Computed values

With r²SCAN ΔSCF, we obtain for the nearest metal to an H on metal at an O vacancy holding one H (charge +1) in amorphous In-Ga-Zn-O (In:Ga:Zn = 2:3:1) (remark: not checked against measurements; a learned potential made the glass; some sites include a lasting rearrangement of the glass) a scatter (1σ) of the core-level Ga 2p binding-energy shift (over 20 sites where that is Ga) of 0.28 eV.

With HSE06 ΔSCF on r²SCAN geometries, we obtain for a metal with a share of the trapped electrons at interstitial H (charge -1; with two electrons trapped on metals) in amorphous In-Ga-Zn oxide (In:Ga:Zn = 1:1:4) (remark: not checked against measurements; a learned potential made the glass; most sites may ionize in a larger cell; some sites aren't minima in HSE06; some sites include a lasting rearrangement of the glass; most sites are probably less stable than at charge +1) a scatter (1σ) of the core-level Ga 2p binding-energy shift (over 5 sites where that is Ga) of 0.50 eV.

Calculations on the nearest metal to an H on metal at interstitial H (charge -1) in amorphous In-Ga-Zn-O (In:Ga:Zn = 2:1:3) with HSE06 ΔSCF on r²SCAN geometries (remark: not checked against measurements; a learned potential made the glass; some sites include a lasting rearrangement of the glass; most sites probably have a lower form) yield a scatter (1σ) of the core-level Ga 2p binding-energy shift (over 5 sites where that is Ga) of 0.29 eV and a scatter (1σ) of the core-level In 3d binding-energy shift (over 6 sites where that is In) of 0.13 eV.